Calculated properties

When fergusonite lutetium orthoniobate is calculated with an independent-particle absorption spectrum (r²SCAN, shifted to HSE06's gap), the calculated absorption onset relative to the band gap is 0.18 eV, the birefringence at 589 nm is 0.130 and the n at 589 nm is 2.18.
When Ba2PbBi2 (Immm) is calculated with r²SCAN, the volume is 39 Å^3/atom.
When Cr2GeTeO8 (Cmmm) is calculated with r²SCAN+U, the bulk modulus B0 is 228 GPa.
We ran DD-r²SCANH with spin-orbit coupling on chalcopyrite lithium gallium ditelluride (I-42d) and found that its smallest vertical gap relative to the band gap Eg, both from DD-r2SCANH is 0.13 eV.
When In3Se4 (R-3m) (wavelength: 633, thickness: 10) is calculated with GGA-PBEsol, the CIE b* is -3, the chroma is 4, the flat-surface absorptance averaged over the solar spectrum is 59 %, the T_vis (daylight, 10 nm thick film) is 40 %, the width of the photon-energy range with indefinite permittivity is 0.63 eV and the difference in reflectivity between polarization directions at a wavelength of 633 nm is 3 points.
We ran HSE on BaSr(O2)2 (C2/m) and found that its calculated minimum direct energy gap is 4.71 eV.
We ran r²SCAN+DMFT at 600 K with a fixed double counting, paramagnetic, with an assumed rate for phonons on FeSi-type manganese silicide and found that its electrical resistivity ρ of the paramagnetic phase at 600 K from DMFT is 173 μΩ cm.
We ran perturbation theory for the dielectric response (r²SCAN) on BaBS3 (P1) and found that its high-frequency relative permittivity used in polaron modelling is 4.43.
We ran Boltzmann equation in r²SCAN on MgAl10O16 (R3m) and found that its relative coherence contribution to the lattice thermal conductivity at room temperature (r2SCAN) is 6.02 %, its κL anisotropy (max/min) at room temperature from the r²SCAN phonon BTE is 1.03, its lowest principal lattice thermal conductivity at room temperature from the phonon Boltzmann equation with r2SCAN force constants is 25.18 W/m-K, its r2SCAN average phonon linewidth-to-frequency ratio at room temperature is 0.8 % and its κl,avg (300 K, phonon BTE, r2SCAN) is 25.75 W/m-K.
When LuWO4 (P2/c) is calculated with r²SCAN+U, the rigidity modulus is 75 GPa and the E is 198 GPa.
When Pd5Se4 (P2_1/c) is calculated with r²SCAN, the intermediate-to-maximum principal plasma frequency ratio is 0.95, the flat-surface absorptance averaged over the solar spectrum is 39 %, the T_vis (daylight, 10 nm thick film) is 32 %, the plasmonic figure of merit −ε′/ε″ at 633 nm is 0.43, the R at 633 nm is 61 % and the difference in reflectivity between polarization directions at a wavelength of 633 nm is 4 points.
We ran a learned potential, harmonic, on a structure that the potential relaxed and DFT didn't on CaCu5-type SrCu5 and found that its lowest Γ-point optical phonon frequency from a machine-learned potential (negative if imaginary) is 81 cm⁻¹, its maximum phonon frequency at Γ from a machine-learned interatomic potential (no NAC) is 240 cm⁻¹, its lowest cell-doubling zone-boundary phonon frequency (MLIP, imaginary modes shown as negative) is 51 cm⁻¹, its largest imaginary phonon frequency from a machine-learning potential (given as negative, 0 if none) is 0 cm⁻¹, its highest phonon frequency from a machine-learned interatomic potential is 249 cm⁻¹ and its MLIP-predicted mean phonon wavenumber is 140 cm⁻¹.
We ran HSE on AsTeSe2 (P1) and found that its magnetization M is 0.0 μB per atom.
When ZnNiSi2O6 (C2/c) is calculated with r²SCAN+U, the bulk modulus B0 is 109 GPa.
When InAlSeS2 (P6_1) is calculated with r²SCAN+rVV10 with independent particles and HSE06's gap, at long wavelengths, the IPA birefringence Δn(0) in the static limit is 0.006 and the long-wavelength refractive index (IPA) is 2.39.
When BaY2MgO5 (Immm) is calculated with HSE06 with spin-orbit coupling where it matters, at 300 K, the HSE06 electron DOS mass is 0.74 m0.